{"compound": "CuPt4", "space_group": "C2/m", "system": "Cd atom occupying a Cu lattice site (Cd(Cu)), 1 out of 6", "method": "r²SCAN", "remark": "doubtful: the average over energy may be far from the value at the Fermi level itself, and can even change the other way", "DOS within ~0.4 eV of EF [states/eV per atom]": 1.029}
{"compound": "PtSSe3Zr", "space_group": "Cm", "system": "freestanding sheet, 1-layer-thick film", "method": "r2SCAN+rVV10", "remark": "doubtful: it includes the strain energy of another functional's geometry", "ΔEf [eV per atom]": -0.89}
{"compound": "AgInTe3Zr", "space_group": "P21/m", "system": "(010) surface, film thickness 6.1 Å", "method": "r²SCAN", "E_surf [J m⁻²]": 0.41}
{"compound": "As3Ga4InN2", "space_group": "R3m", "method": "GGA-PBEsol", "remark": "without LO-TO splitting", "top zone-centre optical mode [cm^-1]": 604}